{"formula": "Ag3CaSr", "sg": "Cmcm, #63", "case": "Hf-for-Ca substitution (Hf_Ca), 1/6 substitution", "xc": "PBEsol", "substitutional energy [eV]": 1.35}
{"formula": "Pb2AlZr5", "sg": "C2/c, #15", "case": "Ge-for-Al substitution (Ge_Al), 1/4 substitution", "xc": "r²SCAN+SOC", "electronic density of states near the Fermi level (within about 0.4 eV) [states/eV per atom]": 0.850}
{"formula": "Sc3GeS2", "sg": "Immm", "xc": "PET-OMat-S (machine-learned potential)", "compression modulus [GPa]": 90}
{"formula": "Zn3Cu2Y", "sg": "P6/mmm, #191", "case": "Pt-for-Cu substitution (Pt_Cu), 1/12 substitution", "xc": "HSE12s", "electronic density of states near the Fermi level (within about 0.4 eV) [states/eV per atom]": 0.411}
{"formula": "AlNiIrY2", "sg": "Imm2, #44", "xc": "PBEsol", "electronic density of states near the Fermi level (within about 0.4 eV) [states/eV per atom]": 0.749}
{"formula": "Sn4Rh5Ir3", "sg": "Pm, #6", "xc": "PET-MAD-S 1.6 (machine-learned potential)", "formation energy [eV per atom]": -0.23}
{"formula": "cubic titanium trialuminide", "case": "Pt-for-Ti substitution (Pt_Ti), 1/8 substitution", "xc": "r²SCAN+rVV10", "electronic density of states near the Fermi level (within about 0.4 eV) [states/eV per atom]": 0.441}
{"formula": "SnInHf4", "sg": "P4/mcc, #124", "xc": "optB88-vdW", "electronic density of states near the Fermi level (within about 0.4 eV) [states/eV per atom]": 0.762}
{"formula": "Mg2Rb4IClBr6", "sg": "C2/m, #12", "xc": "PET-OMAD-S (machine-learned potential)", "atomic volume [Å³ per atom]": 34.2}
{"formula": "ZrHf2Al4C6", "sg": "R-3m, #166", "case": "Ga-for-Al substitution (Ga_Al) (site 1 of 2), 1/16 substitution", "xc": "r2SCAN", "electronic density of states near the Fermi level (within about 0.4 eV) [states/eV per atom]": 0.118}
{"formula": "Al2InNAs2", "sg": "I-4m2, #119", "case": "neutral interstitial As (As_i), 30 atoms per supercell, pure elements as reference", "xc": "LDA", "remark": "doubtful: it includes the strain energy of another functional's geometry", "defect formation energy [eV]": -0.44}
{"formula": "Al3Ga2RuSc3", "sg": "P-62m, #189", "xc": "LDA", "electronic density of states near the Fermi level (within about 0.4 eV) [states/eV per atom]": 0.586}